With HSE06+D3(BJ), we obtain for Bi₂Sb₂SSeTe₄ (Cm) (remark: doubtful: it includes the strain energy of another functional's geometry) a Sb₄SSeTe₄–Bi₄SSeTe₄ mixing energy (Cm endmembers as reference) of -1.902 meV/atom.